Calculated properties

## wurtzite gallium nitride, vacancy–Mg complex (V_N–Mg_Ga), charge +1, spin 1/2, about Cs symmetry, nucleus: Ga with 3 N at 1.89 to 1.90 Å, with the most spin, mean of 2 alike
HSE06 results
remark: this charge is never the stable one; the isotropic part lacks core polarization
smallest-magnitude principal value of the ⁶⁹Ga hyperfine tensor: 60.4 MHz
intermediate-magnitude principal value of the ⁶⁹Ga hyperfine tensor: 60.6 MHz
largest-magnitude principal value of the ⁶⁹Ga hyperfine tensor: 156 MHz